[DFT (LDA)] monoclinic ordered In0.625Ga0.125Al0.25As (Pm, #6): computed ε(lowest unoccupied) − ε(highest occupied) = 0.019 eV
[vdW-DF3-opt2] C40 TaSi2 (P6422), Au substituting for Ta, 11.1% Au: N(E) within ~0.4 eV of EF = 0.309 states/eV per atom
[mBEEF] orthorhombic Sn2CGe (Pmc2_1, #26): N(E) within ~0.4 eV of EF = 0.082 states/eV per atom
[HISS] tetragonal Ti5NiGa4 (P4/mmm, #123), (110) face, 5.9 Å slab: computed bandgap energy = 0.00 eV